First-principles data

- hexagonal GaInTe$_3$ [P6$_3$/mmc]: PET-MAD-S 1.6+D3(BJ) (machine-learned potential) lowest optical phonon at the zone centre (negative if imaginary) -127.0 cm⁻¹